First-principles data

| crystal | space group | case | method | result |
|---|---|---|---|---|
| CdCaBaPAs | Cmc21 | - | DFT-r2SCAN | lattice constant a 4.400 Å; lattice constant b 17.51 Å; lattice constant c 7.192 Å; density 4.743 g/cm³; mean distance to the nearest neighbour 2.833 Å; shortest distance between two atoms 2.628 Å |
| PdP2 | Pa-3 | Ag(Pd) defect, doped with 12.5% silver | DFT-r2SCAN | lattice constant a 5.776 Å; mean distance from the doped site to its 6 nearest neighbours 2.493 Å; change in volume per atom 2.046 % |
| 6R-TaSe2 | R3m | Bi(Se) defect (site 1 of 4), sublattice concentration 1/16 | r²SCAN+D3(BJ) | lattice constant a 3.462 Å; lattice constant c 38.26 Å; mean distance from the doped site to its 3 nearest neighbours 2.957 Å; change in volume per atom 0.868 % |
| Cu2LaSrAs2 | P-3m1 | - | DFT-r2SCAN | lattice constant a 4.191 Å; lattice constant c 8.636 Å |